Calculated properties

formula  case  theory  remark  result
clean Mo(110)  (dimethylamino)dimethyl(3,3,3-trifluoropropyl)silane adsorbed, supercell area of 1.12 nm²  transition-state theory on rev-vdW-DF2//r2SCAN+rVV10  this method missed its lab check on desorption  Arrhenius activation energy of molecular desorption (250 °C) 1.18 eV; log10 of the rate constant of molecular desorption in s⁻¹ (150 °C) 5.8; log10 of the rate constant of molecular desorption in s⁻¹ (250 °C) 8.5; log10 of the rate constant of molecular desorption in s⁻¹ (350 °C) 10.3; log10 of the rate constant of molecular desorption in s⁻¹ (450 °C) 11.6
clean Ru(0001)  (2,4-dimethylpentadienyl)(ethylcyclopentadienyl)ruthenium adsorbed on a full inhibitor layer of pyridine (bound by pyridine → pyridine*; 2.5 per nm²), less one molecule per cell,, supercell area of 1.57 nm²  transition-state theory on r2SCAN+rVV10  not checked against measurements; with estimated vibrations  Arrhenius activation energy of molecular desorption (250 °C) 1.42 eV; log10 of the prefactor of molecular desorption in s⁻¹ (250 °C) 18.0; log10 of the rate constant of molecular desorption in s⁻¹ (150 °C) 1.0; log10 of the rate constant of molecular desorption in s⁻¹ (250 °C) 4.3; log10 of the rate constant of molecular desorption in s⁻¹ (350 °C) 6.5